Computed values

formula; system; functional; remark; ¹⁷O quadrupole coupling C_Q (eQV_zz/h) [MHz]
am-InGaZnO4; "O atom (bonded to 1 In, 1 Ga and 1 Zn; 3.23 Å from the defect) at an O vacancy (charge +2; the missing O was bonded to 3 In; nearest metals In at 2.1 Å, In at 2.2 Å, In at 2.2 Å, Zn at 3.0 Å and In at 3.2 Å)"; HSE06 on r²SCAN geometries; "such values missed their lab check; a learned potential made the glass"; 5.20